Calculated properties

At the HSE06 hybrid DFT level, BaSrRu2O6 (space group Imm2, no. 44) (-2% isotropic strain within the (001) plane) shows a calculated VBM–CBM gap of 0.00 eV.

According to HSE06@PBE, BNO4 (space group P3121) has a calculated VBM–CBM gap of 7.94 eV.

According to PBE0@PBE, PbSiC2 (space group R3m, no. 160) has a calculated VBM–CBM gap of 1.92 eV.

According to DFT (PBEsol), a 2D form of WSeTe (in-plane strain: +1.2%, biaxial) has a calculated VBM–CBM gap of 1.34 eV.

According to PBE0, rhombohedral KNbO3 (space group R3m) has a calculated VBM–CBM gap of 4.33 eV.

At the PBE0@PBE level, aphthitalite (K3NaS2O8) (-1.2% isotropic strain within the (10-10) plane) shows a calculated VBM–CBM gap of 8.33 eV.

At the GW (G0W0@PBE) level, Y3CF5 (space group P-62m, no. 189) shows a calculated VBM–CBM gap of 2.29 eV.

At the PW91 level, PbFe2ZrO6 (space group R3) shows a calculated VBM–CBM gap of 1.00 eV.

According to rSCAN, Nb6PtAu (space group Pm-3, no. 200) (-1.6% isotropic strain within the (001) plane) has a calculated VBM–CBM gap of 0.00 eV.

According to HSE06@PBE, Rb2CaHfSe4 (space group C2/m, no. 12) (uniaxial strain ∥ [100]: +2.4%) has a calculated VBM–CBM gap of 1.88 eV.

As measured, WO3 (γ, monoclinic I) has a band gap of 2.6 eV (298 K). According to DFT (PBEsol), WO3 (space group Pbcm, no. 57) (remark: doubtful) has a calculated VBM–CBM gap of 1.22 eV.

At the HSE06@PBE level, ZnGe2O5 (space group P-1) shows a calculated VBM–CBM gap of 4.00 eV.

According to r²SCAN+D3(BJ), Ag2ZnSiSe4 (space group P1) has a calculated VBM–CBM gap of 0.85 eV.

When CsF (Fm-3m) at ambient pressure is measured, the band gap is 10.0 eV. At the AM05 level, rocksalt CsF (space group Fm-3m, no. 225) (at 1 gigapascals) shows a calculated VBM–CBM gap of 5.57 eV.

According to HSE06@PBE, Al8Te3Se3S2 (space group Pm) (on the lattice of Ga8Te3Se3S2) has a calculated VBM–CBM gap of 1.31 eV.

At the DFT (PBEsol) level, MgSn2O3 (space group P3m1, no. 156) (at the lattice parameters of MgZn2O3) shows a calculated VBM–CBM gap of 0.00 eV.